(100) Zr$_{2}$HfCa$_{3}$N$_{6}$ surface (space group C2/m), 14.1 Å thick film by r2SCAN -> surface energy 1.06 J/m2
BaAu2GeTe4 (space group I222), (010) surface, 4.0 Å film by PBEsol -> surface energy 0.22 J/m2
Ba2Ag6In (space group P-3m1), (10-11) surface, 8.2 Å film by HSE06 (remark: doubtful: it includes the strain energy of another functional's geometry) -> surface energy 0.64 J/m2
(10$\bar{1}$0) Al$_{3}$CuIr$_{2}$Ru$_{2}$ surface (space group R$\bar{3}$m), 6.1 Å thick film by SOGGA (remark: doubtful: it includes the strain energy of another functional's geometry) -> surface energy 3.02 J/m2
(100) Ga$_{2}$NiRuLa surface (space group P4/nmm), 8.7 Å thick film by MS-PBEl (remark: doubtful: it includes the strain energy of another functional's geometry) -> surface energy 1.36 J/m2
(100) ordered AgGaS$_{0.5}$Se$_{1.5}$ surface (space group C2), 10.9 Å thick film by HSE06 -> surface energy 0.58 J/m2
LiNi2Si (space group Fm-3m), (110) surface, 5.8 Å film by PBEsol -> surface energy 1.55 J/m2
(100) La$_{2}$Mg$_{5}$Ca surface (space group I4/mmm), 12.4 Å thick film by HSE06 (remark: doubtful: it includes the strain energy of another functional's geometry) -> surface energy 0.72 J/m2
HgZn2Te3 (space group Cc), (010) surface, 6.6 Å film by r2SCAN+SOC (remark: doubtful: it includes the strain energy of another functional's geometry) -> surface energy 0.25 J/m2
(11$\bar{2}$0) In$_{2}$V$_{3}$HfC$_{2}$ surface (space group P3m1), 4.6 Å thick film by r2SCAN+rVV10 -> surface energy 2.29 J/m2
(001) MgCa$_{2}$O$_{3}$ surface (space group Immm), 9.8 Å thick film by r2SCAN+D4 -> surface energy 1.69 J/m2
GaAl4P2Sb3 (space group Cm), (010) surface, 4.2 Å film by SevenNet-l3i5 (machine-learned potential) -> surface energy 0.49 J/m2